Calculated properties

| compound | system | method | remark | result |
|---|---|---|---|---|
| rutile (TiO<sub>2</sub>) | Ru atom occupying a Ti lattice site (Ru<sub>Ti</sub>), charge +2, spin 1, about C2 symmetry, nucleus: Ti with 6 O at 1.89 to 2.13 Å, 3.66 Å from the atom with the most spin, mean of 2 alike | HSE06 | not checked against measurements; the sign means little, as η is near 1 | ⁴⁷Ti quadrupolar coupling constant 25.3 MHz; nuclear quadrupole coupling asymmetry η 0.95 |
| MgO | pair made of a Ti atom occupying a Mg lattice site and a Sc atom occupying a Mg lattice site (Ti<sub>Mg</sub>–Sc<sub>Mg</sub>), charge +1, spin 1, about C2v symmetry, nucleus: Ti with 6 O at 2.13 to 2.16 Å, part of the defect and with the most spin | r2SCAN on HSE06 geometries | not checked against measurements | ⁴⁷Ti quadrupolar coupling constant -30.6 MHz |